DFT results

| formula | symmetry | case | method | net spin moment [Bohr magnetons per atom] |
|---|---|---|---|---|
| YMnSiN | P4/nmm | (100) surface, 7.2 Å film | HSE06 | 0.64 |
| CsCl-type CoSc | - | - | LDA | 0.00 |
| KIrF6 | R-3m | - | r2SCAN+rVV10 | 0.25 |
| O₄SnV | I4₁md | (110) facet, 6.9 Å film | LDA | 0.09 |